Ir3Zn22 (C2/m, #12), Ir-193 Mossbauer data / r²SCAN / average Mössbauer isomer shift (IS) referenced to iridium metal: -0.56 mm/s
AlSBr (C2/m) / r2SCAN+rVV10 / average Bader volume of Al: 5.3 Å3 / average Bader volume of S: 33.7 Å3 / average Bader volume of Br: 38.7 Å3